Calculated properties

compound & symmetry & system & functional & remark & result \\
\hline
hafnia (HfO2) & Pca21, No. 29 & Al replacing Hf (Al_Hf), net spin moment: 2 μB for charge +1, 1 μB for charge 0 & r2SCAN & the same atoms are lower as another defect; one charge would lose its carrier to a band; from an extrapolated curve; such barriers missed their lab check, and real ones can be far lower & hole capture barrier Eb (classical, CCD, initial charge state q = 0) 0.27 eV; Marcus barrier for hole capture in charge state 0 0.29 eV \\
Ni(Me-amd)2 adsorbed on Ni/Si-terminated NiSi(010) (axes b < a < c) & - & Me-amd: N,N'-dimethylacetamidinate & optB88-vdW//rev-vdW-DF2 & the same calculation in rev-vdW-DF2 missed its lab check on binding energies; the surface itself rearranges; some starts fell apart, so it may be short-lived & ΔG of adsorption at 200 °C and a pressure of 10 Pa, harmonic adsorbate model -3.06 eV; ΔG of adsorption at 300 °C and a pressure of 10 Pa, harmonic adsorbate model -2.70 eV; ΔG of adsorption at 400 °C and a pressure of 10 Pa, harmonic adsorbate model -2.35 eV \\
reaction of adsorbed AlH2 with adsorbed CuCl to form adsorbed AlH2Cl and an adsorbed copper atom on Al/Cu-terminated θ-CuAl2(101) & - & - & optB88-vdW//rev-vdW-DF2 & the same calculation in rev-vdW-DF2 missed its lab check & activation energy relative to the separately adsorbed reactants 0.21 eV \\
AlH3(N(CH3)3) adsorbed on Al/Ir-terminated IrAl(110) precovered with 3.9 Al per nm² & - & supercell area of 1.02 nm² & rev-vdW-DF2 & the surface itself rearranges & net charge of the adsorbed species by Bader analysis -0.38 e; work function change upon adsorption, ΔΦ -1.17 eV; highest-frequency harmonic mode of the adsorbate 3054 cm⁻¹ \\
heavily Bi-doped In2O3 (Ia-3) with 3.12% substitution on the In sublattice (9.5×10²⁰ cm⁻³) & - & dopants: neutral and periodic, site neighbors: 6 O, lattice: undoped r2SCAN, site symmetry: -3, SOC: off & HSE06 on r2SCAN geometries & not checked against measurements; another form is close in energy, and other methods may prefer it & conduction-band velocity normalised to the undoped value, after correction for supercell folding, at the energy to which one electron per dopant would fill the band 0.96; Bloch character of the unfolded conduction band at the filling level for one electron per dopant atom 85 %; Bi character of the CB (at EF for 1 e⁻ per dopant) 2.1 %; percentage contribution of the replaced atom to the undoped conduction band, at the level it would fill to if each dopant gave one electron 1.7 % \\
a single Al adatom on Rh(111) & - & - & transition-state theory on r2SCAN+rVV10 with PBEsol's prefactor & this method missed its lab check on barriers; the slab's magnetism may be an artefact & adatom hop rate per path along the easy diffusion direction at 25 °C 1.1e+09 s⁻¹; adatom hop rate per path along the easy diffusion direction at 100 °C 5.7e+09 s⁻¹; adatom hop rate per path along the easy diffusion direction at 250 °C 3.7e+10 s⁻¹; adatom hop rate per path along the easy diffusion direction at 400 °C 1.1e+11 s⁻¹ \\
oxidative addition Ru(CO)4(g) + GeH4(g) → RuH(GeH3)(CO)4(g) & - & - & ωB97X-D3(BJ) & - & germanium–hydrogen distance across the broken bond in the product 2.77 Å; Mayer bond order of the broken Ge-H bond in the product 0.00; r(Ru–Ge) for the bond formed in the product 2.51 Å; Mayer bond order (MBO) of the newly formed Ru–Ge bond in the product 0.74; r(Ru–H) for the bond formed in the product 1.63 Å; Mayer bond order (MBO) of the newly formed Ru–H bond in the product 0.83 \\
amorphous indium gallium oxide with an atomic In:Ga ratio of 2:1 & - & In atom (bonded to 6 O; 3.38 Å from the defect) (the higher in coupling of 2 such) at an O vacancy (charge 0; the missing O was bonded to 2 In and 1 Ga; nearest metals In at 1.7 Å, Ga at 1.9 Å, In at 2.4 Å, In at 3.4 Å and In at 3.4 Å) & r2SCAN & such values missed their lab check, which had only other elements; a learned potential made the glass; it may ionize in a larger cell & ¹¹⁵In nuclear quadrupole coupling constant (C_Q) 141 MHz; quadrupole asymmetry parameter η 0.26 \\
zinc telluride (ZnTe) & F-43m, No. 216 & fully relaxed (111)[-1-12] shear deformation & RPBE & - & Cauchy shear stress at 1.4% shear strain 0.24 GPa; Cauchy shear stress at 3.5% shear strain 0.62 GPa; Cauchy shear stress at 7% shear strain 1.30 GPa; Cauchy shear stress at 10.5% shear strain 2.00 GPa; Cauchy shear stress at 14% shear strain 2.73 GPa; Cauchy shear stress at 17.5% shear strain 3.43 GPa \\
Sr/Mo co-doped tetragonal HfO2 (P42/nmc) with 6.25% Sr and 6.25% Mo on the cation sites & - & zero stress, one Hf28Sr2Mo2O64 special quasirandom structure (SQS) & r2SCAN & not checked against measurements; the tetragonal cell is distorted, and is tetragonal only on average & short lattice constant of the pseudocubic cell 5.104 Å; middle pseudocubic lattice parameter 5.136 Å; long-axis lattice parameter of the pseudocubic cell 5.195 Å \\
niobium nitride (NbN) & P-6m2, No. 187 & Cl interstitial migration, stable configuration: substitutional Cl on the N sublattice plus the ejected N atom & PBEsol on rescaled r2SCAN geometries & not checked against measurements; the small cell strains the interstitial, raising its energy; the small cell strains the saddle, raising its energy; a lower path may have been missed; reaching this path from the most stable site may cost more & migration barrier for 3D diffusion without ZPE correction 3.86 eV; energy barrier to diffusion in 3D with zero-point vibrational energy from r2SCAN 3.84 eV \\
bare (100) surface of Si0.5Ge0.5, p(2×2) reconstructed with tilted dimers & - & etch step NF3(g) → F (on 1 Si) + NF2 (on 1 Ge) (NF3 breaking its N-F bond), cell area 1.22 nm² & HSE06-D3(BJ)//r2SCAN+rVV10 & not checked against measurements; one random arrangement of the alloy & adsorption energy E_ads before reaction (negative = exothermic) -0.16 eV; reaction energy from separated reactants to product -3.90 eV \\
α-cristobalite SiO2(101) with 4.9 single silanols per nm² & - & etch step (*NH)Si(CH3)3 + H2O(g) → *NH2 + Si(CH3)3(OH)(g) (H2O breaking the last Si-N back bond), 1.63 nm² cell & HSE06-D3(BJ)//r2SCAN+rVV10 & not checked against measurements & adsorption energy E_ads before reaction (negative = exothermic) -0.69 eV; energy of the separated products relative to the separated reactants 0.17 eV; energy of the separated products relative to the separated reactants for the best site found -0.02 eV; ΔE (separated reactants → adsorbed products) -0.51 eV \\
a-InGaZnO (In:Ga:Zn = 1:1:4) & - & O atom (neighbours Ga at 1.86 Å (which has 4 O), Zn at 1.92 Å (4 O), In at 2.09 Å (6 O)), defect-free, melt-quenched sample 5, broadened by 1 eV, energy scale aligned to the experimental peak of ZnO & r2SCAN with a full core hole & not checked against measurements; a learned potential made the glass & O K-edge absorption cross section at the 1st of 2 peaks 0.93 Mb; oxygen K-edge photoabsorption cross section at peak 2 of 2 1.21 Mb \\
clean hexagonal La2O3(0001) & - & surface O atom (bonded to 3 La, and to Si of the adsorbate; 0.4 Å above the adsorbate-free surface's top heavy atom) beside reacted SiMe3Cl (split into C3H9Si (on O) and Cl (on La)), coverage 0.83 × 10¹⁴ cm⁻² & HSE06 ΔSCF on r2SCAN+rVV10 geometries & its lab check passed, but had no case like this; other products may be lower; a little less sure, as it converged slowly & O 1s core-level binding energy (CLBE, from the surface's pre-adsorption vacuum level, aligned to one measured peak) 535.25 eV \\
gaseous InMe2(PH3) & - & name: dimethyl(phosphine)indium & G0W0@ωB97X-D3(BJ)//ωB97X-D3(BJ) & not checked against measurements & ionisation energy of occupied level 1, counted from the highest, degenerate levels grouped 6.2 eV; ionisation energy of occupied level 2, counted from the highest, degenerate levels grouped 8.6 eV; ionisation energy of occupied level 3, counted from the highest, degenerate levels grouped 9.0 eV; ionisation energy of occupied level 4, counted from the highest, degenerate levels grouped 10.1 eV; ionisation energy of occupied level 5, counted from the highest, degenerate levels grouped 10.4 eV; ionisation energy of occupied level 6, counted from the highest, degenerate levels grouped 12.7 eV \\
trimolybdenum silicide (Mo3Si) & Pm-3n, No. 223 & Na replacing Si (Na_Si) & r2SCAN & - & Bader charge on Na 0.69 e; atomic magnetic moment of sodium 0 μ_B; trace of the relaxation volume tensor 4.6 Å³; closest Na-Mo contact 2.78 Å \\
rutile germania & - & Hg replacing Ge (Hg_Ge), charge 0, spin 1, about D2h symmetry, nucleus: Ge with 6 O at 1.84 to 1.91 Å, 3.49 Å from the atom with the most spin, mean of 4 alike & r2SCAN on HSE06 geometries & - & CQ(⁷³Ge) 24.5 MHz; integrated spin magnetization in the atom's Voronoi volume 0.001 electrons \\
vapor-phase protolysis CoCl2 + (CH3)2NNH2 -> Co(CH3N(CH3)NH)Cl + HCl & - & - & collision-limit rate theory on PBE0-D3(BJ)//ωB97X-D3(BJ) & the same calculation in ωB97M-V missed its lab check on rates; no saddle was found, and the real rate may be far lower; the pair may be trapped as a complex & log10 of an upper bound on the high-pressure-limit rate coefficient in cm³ molecule⁻¹ s⁻¹ at 100 °C -17.9; log10 of an upper bound on the high-pressure-limit rate coefficient in cm³ molecule⁻¹ s⁻¹ at 200 °C -16.1; log10 of an upper bound on the high-pressure-limit rate coefficient in cm³ molecule⁻¹ s⁻¹ at 300 °C -14.8; log10 of an upper bound on the high-pressure-limit rate coefficient in cm³ molecule⁻¹ s⁻¹ at 400 °C -13.9 \\
a-InGaZnO (In:Ga:Zn = 3:1:1) & - & O atom (neighbours Ga at 1.79 Å (which has 4 O), In at 2.06 Å (4 O), Zn at 2.08 Å (5 O); 3.28 Å from the defect) at an O vacancy holding one H (charge -1; as H on metal; the missing O was bonded to 3 In and 1 Ga; nearest metals Ga at 1.6 Å, In at 1.8 Å, In at 2.3 Å, In at 2.7 Å and In at 3.4 Å) & r2SCAN ΔSCF & not checked against measurements; a learned potential made the glass; metals trap two of the electrons, and in HSE06 such forms are almost never as stable as charge +1; without the cell's charged background, about 0.2 eV higher per unit of positive charge & XPS chemical shift ΔEb of the O 1s level relative to its mean in the defect-free film -0.11 eV \\
H-terminated Ge(110) (one H per surface Ge atom) & - & etch step (*Ge)(*GeH)GeBr2 → the surface without it + GeBr2(g) (GeBr2 leaving; once the site has reacted with 1 HBr), cell area 1.36 nm² & r2SCAN+rVV10 & this method missed its lab check on desorption & reaction energy (products separated) 0.72 eV; energy required to desorb the volatile reaction product 0.66 eV \\
interstitial H atom in the vicinity of the a-HfO2/a-SiO2 interface & - & within amorphous HfO2, 4.0 Å off interface 1, attached to 1 O in charge state q = +2, to 3 Hf in charge state q = -1 & r2SCAN & one site in one model; the H stays a proton, with its electrons on the stack's own atoms; its depth differs with its charge; the same calculation in HSE06 missed its lab check & effective correlation energy U_eff at charge state 0 -3.35 eV \\
beryllium (Be) & P63/mmc, No. 194 & fully relaxed (0001)[2-1-10] shear deformation & PBEsol & - & Cauchy shear stress at 17.5% shear strain 19.6 GPa; Cauchy shear stress at 19.2% shear strain 19.1 GPa; Cauchy shear stress at 21% shear strain 17.9 GPa \\
baddeleyite (zirconium dioxide) & - & Hf-Ti pair (Hf_Zr–Ti_Zr), charge -2, spin 1, about C1 symmetry, nucleus: O with 2 Zr at 2.11 to 2.23 Å, 1 Hf at 2.15 Å and 1 Ti at 2.25 Å, 2.25 Å from the atom with the most spin & r2SCAN on HSE06 geometries & in a test radical the isotropic part was over 25% off the all-electron value & a_iso(¹⁷O) -0.42 MHz; ¹⁷O dipolar hyperfine coupling T (A∥ = a_iso + 2T) -1.43 MHz \\